Computed values

1. Rh4AlSi3 in R3: r2SCAN interband ε2 (3 eV) 17, interband ε2 (5 eV) 9.9
2. Cu6Au3Ga in P21/m: r2SCAN mean Bader basin volume (Cu) 11.6 Å³, mean Bader basin volume (Au) 17.9 Å³, mean Bader basin volume (Ga) 13.4 Å³
3. VPt9Sn2 in P4/mmm: r2SCAN sizes of spin moments (with spin-orbit coupling, V) 1.46 μB, net spin moment (with spin-orbit coupling) 1.25 μB per formula unit
4. La2MgAu3Ge4 in P-4m2: r2SCAN density 9.24 g/cm³
5. UPtSn in P-62m: r2SCAN density 13.5 g/cm³
6. Cs2SrSn2Se4 in C2/m: r2SCAN+rVV10 electron mass (along b) 0.16 m_e, electron mass (at 3° from the normal to the ab plane) 0.61 m_e, electron mass (at 3° from a) 2.9 m_e
7. TaC10N2H10Cl4 in C2/m: r2SCAN+rVV10 field gradient Vzz (N) -4.89 ×10²¹ V/m², field gradient's asymmetry (N) 0.14, quadrupole coupling size (N) 2.42 MHz, highest NQR line (N) 1.89 MHz, field gradient Vzz (Ta) 24.8 ×10²¹ V/m², field gradient's asymmetry (Ta) 0.30
8. ScAg8 in I4/mmm: r2SCAN unscreened plasma energy of free electrons 5.03 eV, least unscreened plasma energy over polarisations 4.84 eV, lowest plasmon 8.26 eV, plasmonic quality −ε1/ε2 at 633 nm 0.97, sunlight absorbed by an opaque piece 29 %, daylight through a 10 nm film 36 %
9. BaMg(SO4)2 in R-3: r2SCAN bulk modulus 58 GPa
10. Sr2NiPt3Sn4 in P-4m2: r2SCAN nearest neighbours (Ni–Sn) 2.63 Å, nearest neighbours (Pt–Sn) 2.63 Å, nearest neighbours (Sr–Ni) 3.47 Å
11. NbMnGa in Imma: r2SCAN largest spin moment within a sphere 3.20 μB, best other order less best altermagnet -41 meV per magnetic atom
12. LaC in C2/m: r2SCAN+rVV10 elastic constant (C46) -1.1 GPa